Calculated properties

BeS [P42/mnm] by B3PW91 => theoretical band gap E_g 4.7 eV [lab value: BeS (F-43m): band gap 5.5 eV]